Calculated properties

Within r²SCAN, LaZnSnH (P4/nmm) is found to have a free-carrier plasma frequency of 2.09 eV, a r.m.s. Fermi speed of 6.39 ×10⁵ m/s, a product of electrical resistivity ρ and carrier mean free path λ of 76.8 ×10⁻¹⁶ Ω m², a plasma frequency along the direction where it is lowest of 1.50 eV, a max. plasma freq. of 2.32 eV and a ρλ product along the best axis of 64.9 ×10⁻¹⁶ Ω m².

Within r²SCAN, SrAuZn2In (Imm2) is found to have a free-carrier plasma frequency of 5.82 eV, a r.m.s. Fermi speed of 7.75 ×10⁵ m/s, a product of electrical resistivity ρ and carrier mean free path λ of 12.0 ×10⁻¹⁶ Ω m², a plasma frequency along the direction where it is lowest of 5.29 eV, a max. plasma freq. of 6.11 eV and a ρλ product along the best axis of 10.3 ×10⁻¹⁶ Ω m².

Within r²SCAN, Sr2PdH6 (I4/mmm) is found to have a free-carrier plasma frequency of 4.24 eV, a r.m.s. Fermi speed of 10.9 ×10⁵ m/s, a product of electrical resistivity ρ and carrier mean free path λ of 30.0 ×10⁻¹⁶ Ω m², a plasma frequency along the direction where it is lowest of 0.48 eV, a max. plasma freq. of 5.18 eV and a ρλ product along the best axis of 20.1 ×10⁻¹⁶ Ω m².

Within r²SCAN, Rh4GaSi3 (R3) is found to have a free-carrier plasma frequency of 3.03 eV, a r.m.s. Fermi speed of 2.82 ×10⁵ m/s, a product of electrical resistivity ρ and carrier mean free path λ of 15.9 ×10⁻¹⁶ Ω m², a plasma frequency along the direction where it is lowest of 3.01 eV, a max. plasma freq. of 3.09 eV and a ρλ product along the best axis of 15.3 ×10⁻¹⁶ Ω m².

Within r²SCAN, IrPt2Zn3 (Cmmm) is found to have a free-carrier plasma frequency of 5.53 eV, a r.m.s. Fermi speed of 10.2 ×10⁵ m/s, a product of electrical resistivity ρ and carrier mean free path λ of 17.5 ×10⁻¹⁶ Ω m², a plasma frequency along the direction where it is lowest of 5.30 eV, a max. plasma freq. of 5.67 eV and a ρλ product along the best axis of 16.6 ×10⁻¹⁶ Ω m².

VRhPt14 (P4/mmm) was studied in r²SCAN, where its free-carrier plasma frequency equals 5.39 eV, its r.m.s. Fermi speed equals 3.54 ×10⁵ m/s, its product of electrical resistivity ρ and carrier mean free path λ equals 6.74 ×10⁻¹⁶ Ω m², its plasma frequency along the direction where it is lowest equals 4.73 eV, its max. plasma freq. equals 5.69 eV and its ρλ product along the best axis equals 6.16 ×10⁻¹⁶ Ω m².

Ca8Rh2Ga (Cm) was studied in r²SCAN, where its free-carrier plasma frequency equals 2.19 eV, its r.m.s. Fermi speed equals 2.58 ×10⁵ m/s, its product of electrical resistivity ρ and carrier mean free path λ equals 29.2 ×10⁻¹⁶ Ω m², its plasma frequency along the direction where it is lowest equals 2.11 eV, its max. plasma freq. equals 2.34 eV and its ρλ product along the best axis equals 25.8 ×10⁻¹⁶ Ω m².

Within r²SCAN, YPdP (Pnma) is found to have a free-carrier plasma frequency of 0.49 eV, a r.m.s. Fermi speed of 3.10 ×10⁵ m/s, a product of electrical resistivity ρ and carrier mean free path λ of 721 ×10⁻¹⁶ Ω m², a plasma frequency along the direction where it is lowest of 0.28 eV, a max. plasma freq. of 0.67 eV and a ρλ product along the best axis of 406 ×10⁻¹⁶ Ω m².

Within r²SCAN, Y3HfAl8 (R3m) is found to have a free-carrier plasma frequency of 3.01 eV, a r.m.s. Fermi speed of 4.25 ×10⁵ m/s, a product of electrical resistivity ρ and carrier mean free path λ of 24.4 ×10⁻¹⁶ Ω m², a plasma frequency along the direction where it is lowest of 2.49 eV, a max. plasma freq. of 3.24 eV and a ρλ product along the best axis of 21.3 ×10⁻¹⁶ Ω m².

CaZr2Ni9 (R-3m) was studied in r²SCAN, where its free-carrier plasma frequency equals 2.63 eV, its r.m.s. Fermi speed equals 2.06 ×10⁵ m/s, its product of electrical resistivity ρ and carrier mean free path λ equals 16.7 ×10⁻¹⁶ Ω m², its plasma frequency along the direction where it is lowest equals 2.24 eV, its max. plasma freq. equals 2.80 eV and its ρλ product along the best axis equals 15.4 ×10⁻¹⁶ Ω m².

ZnGa8Al5 (I-4) was studied in r²SCAN, where its free-carrier plasma frequency equals 5.33 eV, its r.m.s. Fermi speed equals 7.42 ×10⁵ m/s, its product of electrical resistivity ρ and carrier mean free path λ equals 13.8 ×10⁻¹⁶ Ω m², its plasma frequency along the direction where it is lowest equals 5.23 eV, its max. plasma freq. equals 5.52 eV and its ρλ product along the best axis equals 13.1 ×10⁻¹⁶ Ω m².

YFeB14 (Imma) was studied in r²SCAN, where its free-carrier plasma frequency equals 1.72 eV, its r.m.s. Fermi speed equals 3.24 ×10⁵ m/s, its product of electrical resistivity ρ and carrier mean free path λ equals 57.6 ×10⁻¹⁶ Ω m², its plasma frequency along the direction where it is lowest equals 1.31 eV, its max. plasma freq. equals 2.18 eV and its ρλ product along the best axis equals 35.6 ×10⁻¹⁶ Ω m².